Within r2SCAN meta-GGA, Mn12Ge5 (I4/m, no. 87) is found to have a maximum local moment m_max of 3.85 μB, a Js of 0.65 T, a magnitude of the spin polarisation P at the Fermi energy of 62 % and a magnetic energy difference ΔE = E_other − EFM (lowest-energy other order) of -79 meV per magnetic atom.

Within r²SCAN+rVV10, ZnGaPS (R3m) is found to have a shear elastic modulus of 46 GPa and a Young modulus of 118 GPa.

Within r2SCAN meta-GGA, NaYIrO4 (Pnma, no. 62) is found to have a formation energy per atom of -2.14 eV atom⁻¹.

AgIn2SbTe2 (Cm, no. 8) was studied in HSE06 hybrid DFT, where its theoretical electronic band gap equals 0.61 eV.